1. GaN(10-10) terminated by one NH2 per top Ga and one H per top N, after NH2→Br substitution of 6.1 per nm², 0.99 nm² slab cell: RPBE//r²SCAN+rVV10 vacuum level offset between the modified and unmodified surfaces (modified minus unmodified), referenced to the bulk-like region of the slab 2.06 eV
2. HCl-treated amorphous InGaZnO4 (bare before treatment, 6.0 HCl/nm² adsorbed), 1.16 nm² slab cell: rev-vdW-DF2//r²SCAN+rVV10 (remark: a rebuilt layer, which a real surface needn't reach; one patch of a glass that a learned potential made) vacuum level offset between the modified and unmodified surfaces (modified minus unmodified), referenced to the bulk-like region of the slab 0.34 eV